Simulation summary

tetragonal Si3Ta5 was studied in r2SCAN, where its magnetic moment per atom equals 0.00 Bohr magnetons per atom.